DFT results

body-centered cubic Na (110) on rhombohedral KErS2 (10-14) was studied in r²SCAN+rVV10 with HSE06 band edges (remark: this method failed a lab check: a barrier's change between two metals on one substrate; 4f levels left out), where its Schottky barrier height for electrons equals 0.207 eV and its Schottky barrier height for holes equals 2.99 eV.
1L MoTe2 in contact with NiTe2 was studied in r²SCAN+rVV10 with HSE06 band edges (remark: this method failed a lab check: a barrier's change between two contacts, against spectra), where its Schottky barrier height for electrons equals 0.725 eV and its Schottky barrier height for holes equals 0.650 eV.
NbSi2 on In2AsP(110) was studied in r²SCAN with HSE06 band edges (remark: this method failed a lab check: a barrier's change between two contacts on one III–V crystal; this method failed a lab check: a barrier's change between two nitrides or other such compounds on Si or Ge), where its Schottky barrier height for electrons equals -0.188 eV and its Schottky barrier height for holes equals 0.939 eV.
Measurements on Au on GaP find a Schottky barrier for electrons of 1.34 eV (298 K, chemically prepared surface, capacitance intercept) and a Schottky barrier for holes of 0.96 eV (p-type). face-centered cubic Au (111) on cubic GaP (110), coincidence cell 3 was studied in r²SCAN+rVV10 with HSE06 band edges (remark: this method failed a lab check: a barrier's change between two metals on one substrate), where its Schottky barrier height for electrons equals 1.36 eV and its Schottky barrier height for holes equals 0.857 eV.
Within r²SCAN+rVV10 with HSE06 band edges, tetragonal MoSi2 (110) on monoclinic BiO2 (111) (remark: this method failed a lab check: a barrier's change between two metals on one substrate) is found to have a Schottky barrier height for electrons of 0.151 eV and a Schottky barrier height for holes of 2.16 eV.
hexagonal V2AlC (0001) on cubic GaN (110) was studied in r²SCAN+rVV10 with HSE06 band edges (remark: this method failed a lab check: a barrier's change between two metals on one substrate), where its Schottky barrier height for electrons equals 0.532 eV and its Schottky barrier height for holes equals 2.47 eV.
Within r²SCAN+rVV10 with HSE06 band edges, face-centered cubic Pb (100) on tetragonal Si3Ge (110) [diamond structure (100)] (remark: this method failed a lab check: a barrier's change between two metals on one substrate) is found to have a Schottky barrier height for electrons of 0.721 eV and a Schottky barrier height for holes of 0.104 eV.
face-centered cubic Au (100) on hexagonal BaNiO3 (10-10) was studied in r²SCAN+rVV10 with HSE06 band edges (remark: this method failed a lab check: a barrier's change between two metals on one substrate), where its Schottky barrier height for electrons equals 1.62 eV and its Schottky barrier height for holes equals 1.57 eV.
Pm-3m ScPt(110) on Fm-3m KF(100), fit 2 was studied in r²SCAN+rVV10 with HSE06 band edges (remark: this method failed a lab check: a barrier's change between two metals on one substrate), where its Schottky barrier height for electrons equals 0.898 eV and its Schottky barrier height for holes equals 7.50 eV.
face-centered cubic Au (110) on cubic ZnGa2O4 (110), coincidence cell 3 was studied in r²SCAN+rVV10 with HSE06 band edges (remark: this method failed a lab check: a barrier's change between two metals on one substrate), where its Schottky barrier height for electrons equals 1.40 eV and its Schottky barrier height for holes equals 3.02 eV.
Within r²SCAN+rVV10 with HSE06 band edges, Pm-3m YPd3(111) on R-3 CaSnF6(01-12) (remark: this method failed a lab check: a barrier's change between two metals on one substrate) is found to have a Schottky barrier height for electrons of 0.996 eV and a Schottky barrier height for holes of 6.97 eV.
Hf5Si3 on Si(111) was studied in r²SCAN with HSE06 band edges, where its Schottky barrier height for electrons equals 0.468 eV and its Schottky barrier height for holes equals 0.651 eV.
Within r²SCAN+rVV10 with HSE06 band edges, body-centered cubic Na (110) on monoclinic Pb2O3 (10-1) (remark: this method failed a lab check: a barrier's change between two metals on one substrate) is found to have a Schottky barrier height for electrons of 0.166 eV and a Schottky barrier height for holes of 1.82 eV.
Within r²SCAN+rVV10 with HSE06 band edges, P63/mmc V2AlC(10-10) on P42/mnm TiO2(110) (remark: this method failed a lab check: a barrier's change between two metals on one substrate) is found to have a Schottky barrier height for electrons of 0.418 eV and a Schottky barrier height for holes of 2.96 eV.
tetragonal WB (001) on rhombohedral NiBr2 (0001) was studied in r²SCAN+rVV10 with HSE06 band edges (remark: this method failed a lab check: a barrier's change between two metals on one substrate), where its Schottky barrier height for electrons equals 1.07 eV and its Schottky barrier height for holes equals 2.22 eV.
Within r²SCAN+rVV10 with HSE06 band edges, orthorhombic RuB2 (110) on cubic IrP3 (110) (remark: this method failed a lab check: a barrier's change between two metals on one substrate) is found to have a Schottky barrier height for electrons of 1.09 eV and a Schottky barrier height for holes of -0.397 eV.